Within r2SCAN on r2SCAN+rVV10 geometries, a free-standing (101) film of 8 cation layers cut from tetragonal (P42/nmc) Hf0.5Zr0.5O2 (indexed on a 3.6 × 3.6 × 5.2 Å cell, Hf and Zr in alternate planes, with 4 × (O replaced by 2 F) on each face per 45 Å² cell) (remark: not checked against measurements; the film left that phase as it relaxed, and what it became depends on the search) is found to have an excess energy normalised to surface area, averaged over both sides, taking the crystal and free HF and H₂O at 0 K as zero of -1.368 J m-2, a total energy referenced to the monoclinic (P21/c) bulk crystal and isolated HF and H₂O at T = 0 K of -126.5 meV per cation, a total-energy change per oxygen atom of the bare film replaced by 2 F, with uptake of HF and release of H₂O (exothermic if negative) of -1.861 eV and a size of the vacuum-level shift from one face to the other of 0.35 eV.
Within LDA on r2SCAN+rVV10 geometries, a free-standing (011) film of 2 cation layers cut from polar orthorhombic (Pmn21) HfO2 (indexed on a 3.4 × 5.1 × 3.8 Å cell, bare, faces named by its polarization as cut) (remark: not checked against measurements; the film left that phase as it relaxed, and what it became depends on the search) is found to have a surface excess energy per unit area relative to the parent crystal, averaged over both sides of 1.274 J m-2, an energy measured from that of the bulk P21/c monoclinic structure of 964.8 meV per cation and a vacuum level offset ΔE_vac (positive polar face minus negative polar face) of 0.00 eV.
Within r2SCAN on r2SCAN+rVV10 geometries, an unsupported (111) nanosheet comprising 5 cationic layers of orthorhombic Pca21-ZrO₂ (polarization along c, HCl adsorbed on both sides, 1 per side per 46 Å² surface cell) (remark: not checked against measurements; includes the effect of the field from its faces' net charge; it may have no barrier to the lower form; only metastable) is found to have a surface excess energy per unit area relative to the parent crystal and gaseous HCl at 0 K, averaged over both sides of 0.770 J m-2, an energy with respect to the bulk monoclinic (P21/c) phase and isolated HCl at 0 K of 269.8 meV per cation and an E_ads per HCl on the clean slab (negative if exothermic) of -1.653 eV.